First-principles data

6-layer WS2 stacked as AbA BcB CaC AbA CaC AbA (anion sites upper case, cation sites lower case), stacking listed bottom to top, anions in uppercase
functional: r²SCAN+rVV10
remark: not checked against measurements
share of the VBM partial charge density in layer 6 from the bottom: 5 %
CBM at K vs. vacuum (top surface): -4.151 eV
fraction of the CBM state localized on layer 1 from the bottom: 100 %
fraction of the CBM state localized on layer 2 from the bottom: 0.00 %
fraction of the CBM state localized on layer 3 from the bottom: 0.00 %
fraction of the CBM state localized on layer 4 from the bottom: 0.00 %

MoS2 multilayer of 6 layers in the AbA BcB AbA CaC BcB CaC stacking order, stacking listed bottom to top, anions in uppercase
functional: r²SCAN+rVV10
remark: not checked against measurements
share of the VBM partial charge density in layer 6 from the bottom: 0.00 %
CBM at K vs. vacuum (top surface): -4.442 eV
fraction of the CBM state localized on layer 1 from the bottom: 0.00 %
fraction of the CBM state localized on layer 2 from the bottom: 0.00 %
fraction of the CBM state localized on layer 3 from the bottom: 0.00 %
fraction of the CBM state localized on layer 4 from the bottom: 0.00 %